DFT results

4H-Ge (P63/mmc), +3% shear strain between [0001] and [11-20] | optB88-vdW (remark: doubtful: differences from other cells or methods may come from unequal k-meshes, smearings or other settings) | lowest optical phonon at the zone centre (negative if imaginary) 45.64 cm⁻¹
CaRh5 (P6/mmm) | PET-OMat-S (machine-learned potential) | lowest optical phonon at the zone centre (negative if imaginary) 13.18 cm⁻¹